First-principles data

| Compound | Case | Theory | Binding energy (positive if they attract) (Si_Ge(0) + Sn_Ge(0) → Si_Ge–Sn_Ge(0)) [eV] |
|---|---|---|---|
| germanium-I | Sn on a lattice site next to Si on a lattice site | r²SCAN | -0.01 |